{"formula": "tetragonal CdPd5As", "sg": "P4/mmm, No. 123", "xc": "r2SCAN", "net moment [μB/atom]": 0.00}
{"formula": "sulphotsumoite (Bi3Te2S)", "case": "Br interstitial (Br_i)", "xc": "the study of a defect (r2SCAN+rVV10, against HSE06's band edges)", "defect's formation energy in mid-gap, under the growth that favours it [eV]": 1.76, "interstitial's formation energy in mid-gap, from its element [eV]": 0.55}
{"formula": "tetragonal Ga2PdBaGe", "sg": "I4mm, No. 107", "xc": "r2SCAN", "volume [Å³/atom]": 21.8}
{"formula": "face-centered cubic lead", "xc": "r2SCAN", "shear modulus [GPa]": 11, "Young's modulus [GPa]": 29, "expt.": "shear modulus 5.5 GPa (fcc), Young's modulus 16 GPa"}